r2SCAN+rVV10 run on Ba-Ta co-doped m-HfO2 (P21/c), 6.25 cat% Ba and 12.5 cat% Ta, stress-free, one quasi-random Hf26Ta4Ba2O64 cell finished: density ρ = 9.727 g/cm^3, effective frequency of the polar lattice vibrations = 311 cm⁻¹
rev-vdW-DF2 run on solid Nb(C5H15N2Si)2(NtBu)(NMe2) (C5H15N2Si has SMILES CN(C)[N-][Si](C)(C)C), molecular crystal, space group P21/c, 4 formula units per primitive cell, hypothetical packing copied from the Ta analogue finished: density ρ = 1.213 g/cm^3, unique-axis length = 15.861 Å